First-principles data

| Formula | Space group | Theory | Volume [Å³/atom] |
|---|---|---|---|
| Sr₄HgCdGe₂ | No. 166 | SevenNet-l3i5 (machine-learned potential) | 30.5 |